{"compound": "Al7GaN8", "space_group": "Cm", "system": "H_i defect", "method": "HSE06", "(+/-) defect level above the top of the valence band [eV]": 3.07, "(+/-) defect level below the bottom of the conduction band [eV]": 2.16}
{"compound": "cubic AsB", "space_group": "F-43m", "system": "V_As-Be_B associate", "method": "HSE06", "remark": "Be_B–v_As(-1) can rearrange into a lower defect; Be_B–v_As can rearrange into a lower defect", "(0/-) defect level above the top of the valence band [eV]": 1.09, "(0/-) defect level below the bottom of the conduction band [eV]": 0.74}
{"compound": "BaCa(CO3)2", "space_group": "P321", "system": "O vacancy, site 6g at 0.19 0.51 0.64", "method": "r²SCAN with HSE06 band edges", "remark": "further charges may be stable", "(2+/+) defect level above the top of the valence band [eV]": 1.62, "(2+/+) defect level below the bottom of the conduction band [eV]": 4.48, "(+/0) defect level above the top of the valence band [eV]": 2.36, "(+/0) defect level below the bottom of the conduction band [eV]": 3.74}
{"compound": "AsGaSZn", "space_group": "R3m", "system": "V_S defect", "method": "r²SCAN with HSE06 band edges", "remark": "further charges may be stable", "(2+/0) defect level above the top of the valence band [eV]": 0.42, "(2+/0) defect level below the bottom of the conduction band [eV]": 1.50, "(0/2-) defect level above the top of the valence band [eV]": 1.53, "(0/2-) defect level below the bottom of the conduction band [eV]": 0.39}
{"compound": "hafnon (HfO4Si)", "system": "Y_Hf-Al_Si associate", "method": "PBE0", "remark": "the host may rearrange around Al_Si–Y_Hf(+1)", "(+/-) defect level above the top of the valence band [eV]": 0.85}
{"compound": "rutile GeO2", "space_group": "P42/mnm", "system": "C on O's site", "method": "HSE06", "remark": "further charges may be stable", "(0/-) defect level above the top of the valence band [eV]": 2.17, "(0/-) defect level below the bottom of the conduction band [eV]": 1.56}
{"compound": "β-AgO3V", "space_group": "Cm", "system": "Si_V defect, Wyck. 2a, frac. coords. 0.87 0 0.3", "method": "HSE06", "(+/0) defect level above the top of the valence band [eV]": 0.67, "(+/0) defect level below the bottom of the conduction band [eV]": 2.19, "(0/-) defect level above the top of the valence band [eV]": 0.80, "(0/-) defect level below the bottom of the conduction band [eV]": 2.06}
{"compound": "TiSi2O6", "space_group": "C2/c", "system": "N on O's site, site 8f at 0.12 0.07 0.63", "method": "r²SCAN with HSE06 band edges", "remark": "further charges may be stable", "(3+/2+) defect level above the top of the valence band [eV]": 1.37, "(3+/2+) defect level below the bottom of the conduction band [eV]": 3.85, "(2+/0) defect level above the top of the valence band [eV]": 1.50, "(2+/0) defect level below the bottom of the conduction band [eV]": 3.71, "(0/-) defect level above the top of the valence band [eV]": 2.42, "(0/-) defect level below the bottom of the conduction band [eV]": 2.80}
{"compound": "AlGa7Sb8", "space_group": "F-43m", "system": "H_i defect", "method": "r²SCAN+rVV10 with HSE06 band edges", "(+/-) defect level above the top of the valence band [eV]": 0.32, "(+/-) defect level below the bottom of the conduction band [eV]": 0.61}
{"compound": "Mg3O4Zn", "space_group": "P4/mmm", "system": "V_Zn defect", "method": "r²SCAN with HSE06 band edges", "remark": "further charges may be stable", "(-/2-) defect level above the top of the valence band [eV]": 1.00, "(-/2-) defect level below the bottom of the conduction band [eV]": 3.52}
{"compound": "BaO4W", "space_group": "P21/c", "system": "Ba_i defect", "method": "r²SCAN with HSE06 band edges", "remark": "further charges may be stable", "(2+/+) defect level above the top of the valence band [eV]": 3.85, "(2+/+) defect level below the bottom of the conduction band [eV]": 1.28}
{"compound": "RbTmP4O12", "space_group": "P21/c", "system": "interstitial H", "method": "DD-RSH-CAM", "remark": "4f levels left out", "(+/-) defect level above the top of the valence band [eV]": 6.40, "(+/-) defect level below the bottom of the conduction band [eV]": 3.89}
{"compound": "ZnBe2S3", "space_group": "Fdd2", "system": "Al on Be's site, site 8a at 0 0 0.5", "method": "r²SCAN with HSE06 band edges", "remark": "further charges may be stable", "(+/-) defect level above the top of the valence band [eV]": 3.91, "(+/-) defect level below the bottom of the conduction band [eV]": 0.19}
{"compound": "Ba3Sn2O7", "space_group": "I4/mmm", "system": "Cl on O's site, site 4e at 0 0 0.31", "method": "r²SCAN with HSE06 band edges", "(+/0) defect level above the top of the valence band [eV]": 3.52, "(+/0) defect level below the bottom of the conduction band [eV]": 0.02}
{"compound": "P6Rb4Se18Th2", "space_group": "P-1", "system": "N_Se defect, on the 2i (0.11, 0.27, 0.83) site", "method": "DD-RSH-CAM", "remark": "further charges may be stable", "(+/-) defect level above the top of the valence band [eV]": 0.85, "(+/-) defect level below the bottom of the conduction band [eV]": 1.95}
{"compound": "BaMo4O16P2", "space_group": "I-42m", "system": "Nb_Mo defect", "method": "DD-RSH-CAM", "(+/0) defect level above the top of the valence band [eV]": 1.32, "(+/0) defect level below the bottom of the conduction band [eV]": 3.14, "(0/-) defect level above the top of the valence band [eV]": 3.50, "(0/-) defect level below the bottom of the conduction band [eV]": 0.96}